{"compound": "rhombohedral Ba2CuAu", "space_group": "R3m", "method": "r2SCAN+rVV10", "DOS at E_F with SOC [per eV per atom]": 0.52}
{"compound": "alpha-zinc pyrovanadate", "space_group": "C2/c", "system": "Pm dopant on a Zn site (Pm_Zn)", "method": "r2SCAN with HSE06 band edges", "remark": "further charges may be stable", "unpaired electron count excluding 4f shells at charge +1": 0.00, "unpaired electron count excluding 4f shells at charge 0": 1}